First-principles data

Q: What does revTPSS give for L12 SnPt3?
A: The near-Fermi-level density of states (DOS, window half-width ≈ 0.4 eV) is 0.340 states/eV per atom.

Q: What does DFT-LDA give for MgPd2Pt in No. 123?
A: The near-Fermi-level density of states (DOS, window half-width ≈ 0.2 eV) is 0.943 states/eV per atom and the average vF is 3.618 10⁵ m/s.